First-principles data

At the HSE06 level, a regular As-As bond with added NH near the interface of Al2O3 on As-terminated GaAs(001) (1.0 Å into the GaAs from interface 1, the upper As-terminated (001) face of GaAs against Al2O3) (remark: one site in one model; shallow levels aren't counted; a lower structure may be missing; the passivant doesn't stay bonded at the defect; includes a wider rearrangement of the stack) shows an equilibrium charge state with E_F = E_VBM of GaAs of -1 e and a stable charge q at the GaAs conduction-band edge Fermi level position of -2 e.